Simulation summary

According to HSE06+D3(BJ), neutral antisite gold on the gallium sublattice (Au_{Ga}) (next to 1 Au and 4 Te) in AuGaTe₂ (space group P1) (32 atoms per supercell) has a calculated largest spacing between adjacent energy levels near the Fermi level of 0.582 eV and a calculated E_LUMO − E_HOMO of 0.141 eV.

According to MACE-MPA-0 (machine-learned potential), the MgAg₂GeO₄(100) surface (space group I4̄) (7.5 Å slab) has a surface energy per unit area of 0.9 J/m^2.

At the PET-OMat-S (machine-learned potential) level, TiCo₂Al₂ (space group R3m) shows an elastic constant C11 of 188.5 GPa, an elastic constant C12 of 66.49 GPa, an elastic constant C13 of 92.79 GPa, an elastic constant C33 of 250.8 GPa and an elastic constant C44 of 29.88 GPa.

At the SG4 level, Li₂ZrCoCu₂Al₃ (space group Amm2) shows a volume of 14 Å³/atom.

At the DFT (r2SCAN) level, a tungsten atom occupying a scandium lattice site (W_{Sc}) in Sc₃RuAl₃Sn₂ (space group P6̄2m) (1 out of 9) shows a ΔE_sub of 3.5 eV.

At the r²SCAN+D3(BJ)-ATM level, Al substituting for Zn in Zn2SiO5 (space group Cm) (1 in 8) shows a calculated largest spacing between adjacent energy levels near the Fermi level of 1.818 eV and a calculated E_LUMO − E_HOMO of 1.818 eV.

At the optB86b-vdW level, a neutral vacancy on the gold sublattice (V_{Au}) in TiAu₄Zn₃ (space group P4/mmm) (32 atoms per supercell) shows an electronic density of states near the Fermi level (within about 0.4 eV) of 0.531 states/eV per atom.

At the HSE06+D3 level, an isolated sheet of TaMoReS₆ (space group Cm) (2 layers thick) shows an EA of 4.4 eV.

According to DFT (r2SCAN), the Sc₄Rh₂AuCu(101̄0) surface (space group R3̄m) (5.3 Å slab) has a mean NN distance of 2.621 Å, an extent of the slab's atomic coordinates along the surface normal of 4.029 Å and a shortest nearest-neighbor distance of 2.564 Å.

According to MACE-MPA-0 (machine-learned potential), the Y₈Ag₂Ga(100) surface (space group C2/m) (8.4 Å slab) has a surface energy per unit area of 0.9 J/m^2.

At the DFT-PBEsol level, the (110) surface of Ca5Ag (space group P4/mmm) (10.7 Å film) (remark: doubtful) shows an electronic density of states near the Fermi level (within about 0.2 eV) of 1.094 states/eV per atom.

At the WC level, W substituting for Cr in Hf2CrSi2 (space group P4/mbm) (1 in 6) (remark: doubtful: it includes the strain energy of another functional's geometry) shows a ΔE_sub of -0.4 eV.

At the DFT-PBEsol level, a sulfur atom occupying a selenium lattice site (S_{Se}) (site 1 of 2) in Y₅PtSe₄ (space group Fmmm) (1 out of 12) shows a ΔE_sub of -0.5 eV.

At the N12 level, the CoCrP₂(001) surface (space group P2₁/m) (5.8 Å slab) (remark: doubtful: it includes the strain energy of another functional's geometry) shows a surface energy per unit area of 2.5 J/m^2.

According to DFT-PBEsol, a (100) slab of InAlO₃ (thickness t ≈ 10 Å (ordered-cell indices), S substitution at the outermost O sites) has an ionization energy of 6.6 eV.

According to HISS, the HfSi₂C₃(100) surface (space group Imm2) (6.4 Å slab) has an EA of 3.0 eV.